According to PBEsol ΔSCF on r2SCAN+rVV10 geometries, a Hf atom (in C6H18HfN3; bonded to 3 N, and to 2 O of the surface) of reacted Hf(NMe2)4 (split into C6H18HfN3 (on Hf and O) and C2H7N (with H from the slab, with no bond to the surface)) on hydroxylated m-HfO2(-111) with terminal and bridging OH coverages of 2.3 and 2.3 nm⁻² (adsorbed at an areal density of 0.76/nm²) (remark: its lab check passed, but had no case like this; other products may be lower; less sure for a transition metal in a compound) has a hafnium 4f7/2 core-electron binding energy shift (ΔCEBE) from the same level in the substrate of -0.70 eV.